{"formula": "Hf₀.₂₅Zr₀.₇₅O₂ with the monoclinic P21/c structure and 6.25% cationic substitution by Si", "case": "stress-free, one quasi-random Zr23Hf7Si2O64 cell", "xc": "r2SCAN", "remark": "not checked against measurements", "theoretical E_g (counting any defect levels) [eV]": 4.35}
{"formula": "amorphous InGaZnO_x (In/Ga/Zn molar ratio 3/1/1)", "case": "O atom (bonded to 2 In and 1 Zn; 2.79 Å from the defect) at an O vacancy holding one H (charge -1; as H on metal; the missing O was bonded to 3 In and 1 Ga; nearest metals Ga at 1.6 Å, In at 1.8 Å, In at 2.3 Å, In at 2.7 Å and In at 3.4 Å)", "xc": "LAK on r2SCAN geometries", "remark": "such values missed their lab check; a learned potential made the glass; metals trap two of the electrons, and in HSE06 such forms are almost never as stable as charge +1", "¹⁷O quadrupolar coupling constant C_Q [MHz]": 5.37}
{"formula": "monoclinic ZrO2", "sg": "P21/c", "case": "C on O's site next to Hf on Zr's site, charge +4, at a 3-fold site of O, C1 symmetry", "xc": "PBEsol at r2SCAN's lattice", "remark": "the structure may be metastable in r2SCAN", "mean C–O distance (defect C to 2 O neighbours) [Å]": 1.316}
{"formula": "amorphous In-Zn oxide (In:Zn = 5:1)", "case": "In atom (bonded to 5 O; 3.91 Å from the defect) at interstitial H (charge +1; as a hydroxyl; nearest metals In at 2.6 Å, In at 2.8 Å, In at 2.9 Å, In at 2.9 Å and In at 3.1 Å)", "xc": "r2SCAN", "remark": "not checked against measurements; a learned potential made the glass; without the cell's charged background, about 0.2 eV higher per unit of positive charge; with the core hole its sign may differ", "initial-state In 1s core-level shift (CLS) from the mean In binding energy in the defect-free film [eV]": -0.10, "In 1s BE shift (initial state only, same atom, defective minus pristine) [eV]": -0.12}